Simulation summary

## LiSO3F (space group C2/m), +1.5% biaxial strain in the (001) plane, other dimensions held
HSE06+D3(BJ) results
computed smallest direct gap: 8.110 eV
energy relative to the unstrained cell: 1.029 meV/atom
mean in-plane stress, positive in tension: 0.846 GPa

## SnGeO4 (space group P21212)
DD-RSH-CAM results
computed smallest direct gap: 4.728 eV

## RbNaMg2As2 (space group P4mm)
MN15 results
computed smallest direct gap: 2.608 eV

## Ba₂LuO₆P (space group #225)
HSE results
computed smallest direct gap: 6.293 eV

## GaLiO₄Zn₂ (space group #121), using the LiZn₂AlO₄ cell parameters
GW (G₀W₀@HSE06) results
computed smallest direct gap: 4.530 eV

## LiLaSe2 (space group P-3m1)
HSE results
computed smallest direct gap: 2.837 eV

## AgScTe₂ (space group #115)
HSE06+D3 results
computed smallest direct gap: 2.682 eV
energy relative to the P-3m1 structure: 99.79 meV/atom

## Cd₂O₆SbY (space group #146), using the Cd₂YBiO₆ cell parameters
HSE results
computed smallest direct gap: 3.172 eV